| crystal | space group | system | theory | remark | result | observed |
|---|---|---|---|---|---|---|
| V3CN2 | Immm | - | PET-OMat-S (machine-learned potential) | - | GH 142.8 GPa; Young's modulus (Voigt–Reuss–Hill average) 368.8 GPa; Poisson's ratio from the Hill-averaged bulk and shear moduli 0.291; longitudinal sound speed in the polycrystalline material 8.977 km/s; polycrystalline transverse sound velocity 4.877 km/s; θD from the mean sound velocity 782.1 K | - |
| ScZr3N | Pm-3m | - | r2SCAN meta-GGA | without LO-TO splitting | top zone-centre optical mode 469 cm⁻¹ | - |
| δ-GaSe | P63mc | +2% uniaxial strain along [1-100] | PET-OMat-S+D3(BJ) (machine-learned potential) | without LO-TO splitting | top zone-centre optical mode 297 cm⁻¹ | unstrained GaSe (ε, P-6m2): highest zone-centre phonon = 308 cm⁻¹ (298 K, A1' mode, Raman) |
| Pt6ZrSi4 | P-6m2 | lattice fixed to that of ZrNi6Si4 | r2SCAN+rVV10 | - | calculated Eg 0.00 eV | - |
| AlPt2 | Cmc21 | - | EAM (force field) | doubtful: it relaxed to a cell whose proportions differ from the given one's by over 8% | GH 35.48 GPa; Young's modulus (Voigt–Reuss–Hill average) 100.0 GPa; Poisson's ratio from the Hill-averaged bulk and shear moduli 0.409; longitudinal sound speed in the polycrystalline material 3.932 km/s; polycrystalline transverse sound velocity 1.542 km/s; θD from the mean sound velocity 208.8 K | - |
| PbCd2S2Te | Imm2 | lattice fixed to that of Cd2HgS2Te | HSE06 hybrid DFT | - | calculated min. direct gap 2.057 eV | - |
| GaAg3Ca | I4mm | - | DFT (PBEsol) | - | density of states within about 0.2 eV of the Fermi energy 0.427 states/eV per atom; free-carrier plasma energy averaged over all directions 5.714 eV; free-carrier plasma energy in the ab plane 5.567 eV; bare c-axis plasma frequency ωp,c 5.998 eV; directionally averaged resistivity–mean free path product 12.33 10⁻¹⁶ Ω m²; basal-plane ρλ 12.64 10⁻¹⁶ Ω m² | - |
| Co2La2O3S2 | I4/mmm | - | PBEsol+DMFT | not the ground state | highest long-lived on-site d-electron moment in the paramagnetic (PM) phase 2.817 μ_B; largest unscreened (instantaneous) d-shell local moment 2.855 μ_B | - |
| PN2F5 | P1 | pressure: 1.5 GPa | vdW-DF2 | - | lowest q = 0 optical phonon frequency ν_opt (minus sign if imaginary) 43.12 cm⁻¹ | - |
| Ca2AgSb | Fm-3m | - | PET-MAD-S 1.6 (machine-learned potential) | - | atomic volume 26.8 A^3/atom | - |
| Ta2CO | P3m1 | - | r2SCAN meta-GGA | - | c-axis resistivity–mean free path product 107.4 10⁻¹⁶ Ω m² | - |
| CoSr3O6 | C2/m | - | r2SCAN meta-GGA | - | ΔHf -2.09 eV atom⁻¹ | - |
| SnAlTe3 | P-31m | (0001) biaxial strain, ε = +2% | rVV10 | without LO-TO splitting | top zone-centre optical mode 234 cm⁻¹ | - |
| Al2GaInN4 | Cm | - | DFT (PBEsol) | without LO-TO splitting | top zone-centre optical mode 735 cm⁻¹ | - |
| Sn2Ge3 | C2/m | - | r2SCAN meta-GGA | - | volumetric mass density 5.504 g cm⁻³; ⟨dNN⟩ 2.544 angstrom; unit cell dimension a 22.06 angstrom; unit-cell edge length b 4.272 angstrom; unit cell dimension c 6.057 angstrom; lattice parameter β (conventional cell) 105.7 deg | - |
| Ga2AsSb | P3m1 | at 8 GPa | DFT (PBEsol) | - | lowest q = 0 optical phonon frequency ν_opt (minus sign if imaginary) 21.99 cm⁻¹ | - |